a Si dangling bond (backed by two O and one Si) with added H near the interface of SiO2 on Si(111) (z = 1.4 Å into amorphous SiO2, with z = 0 at interface 1) was studied in HISS (remark: one site in one model; a lower structure may be missing; the same calculation in HSE06 missed its lab check), where its hydrogen binding energy (positive when bound, relative to the free atom) for a charge-conserving reaction at q = 0 equals 3.89 eV, its H detachment energy to a free atom (electron chemical potential at the Si valence band top, positive if bound) equals 3.09 eV, its binding energy E_b with respect to a free H atom (E_F at Si mid-gap, E_b > 0 if bound) equals 3.80 eV and its binding energy referenced to a single H atom in vacuum (n-type limit with E_F at the Si CBM, positive for exothermic binding) equals 3.89 eV.
a Si dangling bond with two Si back bonds and one O back bond near the Si(001)/HfO2 interface after H addition (interface 2 (lower Si(001) face in contact with HfO2), 0.6 Å into the Si) was studied in r2SCAN meta-GGA (remark: one site in one model; a lower structure may be missing; the same calculation in HSE06 missed its lab check), where its hydrogen binding energy (positive when bound, relative to the free atom) for a charge-conserving reaction at q = 0 equals 3.61 eV, its H detachment energy to a free atom (electron chemical potential at the Si valence band top, positive if bound) equals 3.60 eV, its binding energy E_b with respect to a free H atom (E_F at Si mid-gap, E_b > 0 if bound) equals 3.61 eV and its binding energy referenced to a single H atom in vacuum (n-type limit with E_F at the Si CBM, positive for exothermic binding) equals 3.60 eV.
Within HISS, a Ga vacancy with added H near the interface of amorphous SiO2 on amorphous InGaZnO4 (model 2) (2.4 Å into the amorphous InGaZnO4 from interface 1) (remark: one site in one model; the defect moves or rebonds away from this site; includes a wider rearrangement of the stack; its depth differs with its charge; not checked against measurements) is found to have a hydrogen binding energy (positive when bound, relative to the free atom) for a charge-conserving reaction at q = -1 of 3.74 eV.
Within HISS, a Ge dangling bond (backed by two Si and one Ge) with added H near the interface of SiO2 on relaxed Si0.75Ge0.25(001) (0.9 Å into the Si0.75Ge0.25 from interface 1) (remark: one site in one model; a lower structure may be missing; the same calculation in HSE06 missed its lab check) is found to have a hydrogen binding energy (positive when bound, relative to the free atom) for a charge-conserving reaction at q = 0 of 3.34 eV, an energy released on binding a free H atom when E_F lies at the top of the Si0.75Ge0.25 valence band of 3.34 eV, an E_b vs. free H atom (E_F = E_v + E_g/2 in Si0.75Ge0.25, > 0 if bound) of 3.34 eV and an energy cost of removing the bound H as a free atom with E_F at the conduction band edge of Si0.75Ge0.25 of 2.86 eV.